compound & space group & system & functional & result \\
\hline
θ-aluminum(III) oxide & C2/m, no. 12 & N-on-O substitution, q = +2, S = 1/2, 3-fold coordinated O site with a mean Al–O distance of 1.83 Å, approximate C1 symmetry & DD-PBE0 on HSE06 geometries & sum of Al atomic spin populations 0.01 electrons; sum of N atomic spin populations 0.73 electrons; sum of O atomic spin populations 0.26 electrons \\
aluminium nitride & - & Si-on-N substitution, +1 charge state, spin-1, near-Cs symmetry & r²SCAN on HSE06 geometries & sum of Al atomic spin populations 0.44 electrons; sum of N atomic spin populations 0.61 electrons; sum of Si atomic spin populations 0.95 electrons \\
elemental silicon & - & substitutional Al adjacent to substitutional Au, +1 charge state, S = 1/2, symmetry close to Cs & r²SCAN on HSE06 geometries & sum of Al atomic spin populations 0.01 electrons; sum of Au atomic spin populations 0.14 electrons; sum of Si atomic spin populations 0.85 electrons \\